Calculations on vanadium at the germanium position in argutite (germanium dioxide) (charge 0, spin 1/2, about D2h symmetry) with PBEsol on HSE06 geometries yield a sum of Ge atomic spin populations of 0.05 electrons, a sum of O atomic spin populations of 0.01 electrons and a sum of V atomic spin populations of 0.94 electrons.

Calculations on vanadium at an interstitial site in diamond-cubic germanium (space group Fd$\bar{3}$m, #227) (at the experimental lattice, charge +1, S = 2, approximate Td symmetry) with r2SCAN on HSE06 geometries (remark: a mean over unlike nuclei or directions) yield a sum of Ge atomic spin populations of 1.05 electrons and a sum of V atomic spin populations of 2.95 electrons.

With r2SCAN on HSE06 geometries, we obtain for Ge$_{\mathrm{Y}}$–Vac$_{\mathrm{Y}}$ in cubic yttrium oxide (S = 1/2 center of charge -1 and roughly C1 symmetry, on one Y site coordinated by 6 O at 2.28 Å on average and another by 6 O at 2.28 Å on average) (remark: this charge is never the stable one) a sum of Ge atomic spin populations of 0.00 electrons, a sum of O atomic spin populations of 1.03 electrons and a sum of Y atomic spin populations of -0.02 electrons.

Calculations on Ge$_{\mathrm{Zr}}$–Ge$_{\mathrm{Zr}}$ in m-zirconia (q = -1, S = 1/2, approximately C1 symmetry) with HSE (remark: this charge is never the stable one) yield a sum of Ge atomic spin populations of 0.49 electrons, a sum of O atomic spin populations of 0.47 electrons and a sum of Zr atomic spin populations of 0.04 electrons.